| Formula | Case | Functional | Remark | Calculated Ē(lowest majority-spin Mn d gap level) − E_VBM [eV] | Calculated bottom of the lowest majority-spin Mn d level in the gap (above the valence band edge) [eV] | Calculated upper bound of the lowest majority-spin Mn d level within the band gap, measured from the VBM [eV] | Fractional occupation of the lowest majority-channel Mn d level in the gap [%] | Share on Mn of the lowest majority-spin Mn d level in the gap [%] |
|---|---|---|---|---|---|---|---|---|
| cubic SiC (3C, F-43m) with 3.12% of the silicon atoms replaced by manganese (1.5×10²¹ cm⁻³) | periodic dopants in charge state q = 0, undoped lattice parameters from r2SCAN, w/o SOC | r²SCAN | not checked against measurements | 1.43 | 1.26 | 1.63 | 51 | 48 |
| β-Ga2O3 (C2/m) with Mn on 4.17% of the Ga sites (1.6×10²¹ cm⁻³) | periodic array of neutral dopants, site beside 6 O, at the undoped r2SCAN lattice, site symmetry m, no spin-orbit coupling | LAK on r²SCAN geometries | not checked against measurements; another form is close in energy, and other methods may prefer it | 1.74 | 1.68 | 1.81 | 100 | 59 |